Computed values

According to HSE06, Ba$_8$PbGe$_7$O$_{24}$ (space group P1, No. 1) has a calculated SOC-corrected band gap of 4.18 eV, a theoretical density of 5.22 g/cc and a ΔE vs. competing phases of 40 meV per atom.